First-principles data

We ran r2SCAN (VASP) on Te_P at the (111) intrinsic stacking fault in indium phosphide in F4̄3m, no. 216 (defect charge of +1) and found that its Bader charge of Te (on the site nearest the fault plane) is -0.6 e, its shortest Te-In distance (on the site nearest the fault plane) is 2.868 Å, its displacement of Te off its site (on the site nearest the fault plane) is 0.01 Å, its Bader charge of Te (far from the fault) is -0.6 e, its shortest Te-In distance (far from the fault) is 2.866 Å and its displacement of Te off its site (far from the fault) is 0.00 Å.